Calculated properties

| Formula | Symmetry | System | Functional | Remark | Result | expt. |
|---|---|---|---|---|---|---|
| SnTiF6 | P213 | - | r2SCAN | - | net magnetic moment μ 0.0 μB/atom | - |
| LiGeO2F | P21/m | - | r2SCAN+rVV10 | - | Young modulus 248 GPa | - |
| monoclinic LaTaO4 | P21/c | - | an optimally tuned hybrid with spin-orbit coupling | - | theoretical band gap E_g 5.6 eV | - |
| TiMn2O6 | P42/mnm | - | r2SCAN+U | - | theoretical E_g (direct) 0.91 eV | - |
| Al3NiTm3Si2 | P-62m | face: (0 0 1) | a learned potential, on slabs that it relaxed and DFT didn't | - | weighted surface energy ⟨γ⟩ from the Wulff construction (slabs optimised with an ML potential, not with DFT) 1.56 J m⁻²; area fraction of the dominant facet family in the Wulff shape (MLIP-relaxed slabs, no DFT relaxation) 50 %; equilibrium crystal shape (ECS) flatness (slabs relaxed by ML potential, not DFT) 1; equilibrium crystal shape (ECS) elongation from MLFF-relaxed slabs without DFT relaxation 1.18; Wulff shape sphericity (MLIP-relaxed slabs, no DFT relaxation) 0.96; area fraction of {001} facets in the Wulff shape (MLIP-relaxed slabs, no DFT relaxation) 1 % | - |
| Bi5TlB10O24 | P21 | - | HSE06+D3 | - | theoretical E_g (direct) 3.42 eV; theoretical band gap including spin-orbit coupling 3.31 eV; ρ 6.32 g/cm^3; signed distance to the hull of all other phases (positive above) 36 meV per atom | - |
| Na2S·5H2O | Cmcm | (1 1 2)-oriented surface | r2SCAN | - | γ_surf 0.3 J m⁻² | - |
| Ga4AsPS3 | Pca21 | - | r2SCAN+rVV10 | - | ρ 4.07 g/cm^3; signed distance to the hull of all other phases (positive above) 20 meV per atom; cohesive energy 3.75 eV per atom | - |
| Bi2Li2RbSbTe3Se3 | C2/m | gap: HSE06, wavelength: 500, thickness: 500 | an independent-particle absorption spectrum with spin-orbit coupling (r2SCAN, with HSE06's shift) | - | theoretical absorption onset offset E_onset − E_g including SOC 0.27 eV; refractive index n at 500 nm (with SOC) 3.99; optical birefringence at λ = 500 nm with spin-orbit interaction 0.132 | - |
| K4(PO4)(OH) | P213 | - | r2SCAN | - | formation enthalpy -2.1 eV per atom | - |
| Ga2S3 | I41/amd | - | r2SCAN | - | net magnetic moment μ 0.0 μB/atom | - |
| CdBiO2Br | P4mm | - | r2SCAN+rVV10 | - | ρ 6.82 g/cm^3; signed distance to the hull of all other phases (positive above) 29 meV per atom; cohesive energy 3.49 eV per atom | - |
| Zr4BN | P4122 | (0 0 1)-oriented surface | r2SCAN | - | γ_surf 1.8 J m⁻² | - |
| In7AgY8O24 | P-1 | (0 1 -1)-oriented surface | r2SCAN | - | γ_surf 1.1 J m⁻² | - |
| PtBi3Ge2O11 | P222 | neutral vacant O site, O-rich chemical potentials | r2SCAN | - | energy of formation 0.6 eV | - |
| ZrMg3Li2O6 | C2/m | - | HSE06 | - | theoretical E_g (direct) 6.25 eV; theoretical band gap including spin-orbit coupling 6.04 eV; ρ 3.96 g/cm^3; signed distance to the hull of all other phases (positive above) 14 meV per atom | - |
| Be2TeO5 | C2/c | (1 1 0)-oriented surface | r2SCAN | - | γ_surf 1.0 J m⁻² | - |
| WSc4Y2N8 | C2/m | - | r2SCAN | - | shear modulus of elasticity 135 GPa; Young modulus 326 GPa | - |
| Cd2P2Se6 | R-3 | - | r2SCAN+rVV10 | - | net magnetic moment μ 0.0 μB/atom | - |
| InBiBa2S5 | Cmc21 | - | HSE06 | - | theoretical E_g (direct) 2.76 eV; theoretical band gap including spin-orbit coupling 2.10 eV | band gap = 1.55 eV |
| Au2LaCsAs2 | P63/mmc | (0001)-oriented surface | r2SCAN | - | electron work function 1.1 eV | - |
| CuCsTe | P213 | - | HSE06 | - | theoretical E_g (direct) 2.44 eV | - |
| orthorhombic RuB2 | - | dilute Si impurity | r2SCAN | - | silicon heat of solution 1.55 eV; solution energy of Si at the solubility limit 2.06 eV; misfit volume of Si 8.0 Å^3; E_bind(Si–vac) 1.33 eV | - |
| RhPd4ZnI | P4/mmm | - | r2SCAN | - | ρ 9.89 g/cm^3; cohesive energy 3.63 eV per atom; DOS(E_F) 0.526 per eV per atom | - |
| GeWO4 | Cmmm | - | HSE06 | - | net magnetic moment μ 0.0 μB/atom | - |
| Ni2K2Si2O7 | P-31m | (10-10)-oriented surface | r2SCAN+U | - | ionization energy 4.0 eV | - |
| HfCu4Ag | F-43m | - | r2SCAN | - | formation enthalpy -0.1 eV per atom | - |
| Na3Li12MgV15SiO48 | P1 | no spin | r2SCAN | - | formation enthalpy -2.6 eV per atom | - |
| ZrSm2PbO7 | P2/c | - | r2SCAN | 4f moments left out | net magnetic moment μ 0.0 μB/atom | - |
| Magnéli phase Ti6O11 | P-1 | - | r2SCAN+U | - | largest atomic magnetic moment 0.58 μ_B; J_s 0.00 T; energy of the lowest non-ferromagnetic order relative to the ferromagnetic state -3 meV per magnetic atom | - |
| VO5As | P21/c | - | r2SCAN+rVV10 | - | self-trapping energy E_ST for electrons 0.72 eV; electron polaron level depth (E_CBM − ε_pol) 1.51 eV; electron self-trapping energy at a metal or metalloid site 0.72 eV | - |
| TaOI3 | C2/m | Zr-on-Ta substitution | r2SCAN+rVV10, against HSE06's band edges | - | depth of the impurity acceptor level above the top of the valence band 0.09 eV; min(E_T − E_V, E_C − E_T) for the deepest defect level 0.09 eV | - |